Computed values

C9H18N4O6 in P1, no. 1 by r2SCAN+rVV10 → m*h (14° off [110]) 4.5 m0, m*h (2° off [1−10]) 8.0 m0, hole effective mass at 2° from the c* axis 44 m0